PBE, from the optical spectrum gives CsAu₂Bi₂ [I4/mmm, No. 139] (wavelength: 1550, thickness: 10) a plasma frequency of the conduction electrons of 3.21 eV.

r2SCAN meta-GGA gives Li₆CuSi₂ [P-3m1, No. 164] a crystal density of 2.14 g/cm³, a ΔE vs. competing phases of 150 meV per atom, a cohesive energy E_c of 2.64 eV per atom and a density of states at the Fermi level of 0.24 per eV per atom.

r²SCAN+rVV10 gives NdAuAs2 [Cmme] (remark: 4f moments left out) a net magnetization of 0.00 Bohr magnetons per atom.

HSE06 hybrid DFT gives sodium oxalate [Fddd, No. 70] a calculated energy band gap of 6.22 eV.

r²SCAN+D4 gives LaI₂F [P6₃/mmc, No. 194] a crystal density of 5.38 g/cm³ and a ΔE vs. competing phases of -28 meV per atom.

r²SCAN+rVV10 gives potassium tetrabromozincate [P2₁, No. 4] (remark: without LO-TO splitting) a highest-frequency Γ mode without LO–TO splitting of 227 cm⁻¹.

HSE06 hybrid DFT predicts that KLaZr₂O₆ [Cm, No. 8] has a calculated energy band gap of 5.28 eV.

DFT (PBEsol) gives Li₅MgSi₂ [P-4m2, No. 115] an electrical resistivity of a square nanowire 8 nm wide at room temperature of 33.5 uOhm cm.

HSE06 hybrid DFT predicts that CaHfN₂ [P4/nmm, No. 129] has a formation enthalpy of -1.44 eV per atom.

r²SCAN+rVV10 predicts that strontium selenite [P2₁/m, No. 11] has a crystal density of 4.76 g/cm³, a ΔE vs. competing phases of -141 meV per atom and a cohesive energy E_c of 4.75 eV per atom.

PBEsol with the coupling to phonons gives Ta₂RuH [I4/mcm, No. 140] a γ of 13.29 mJ/(mol K²).

DFT (PBEsol) predicts that CsZnAlS3 [Amm2] has a net magnetization of 0.00 Bohr magnetons per atom.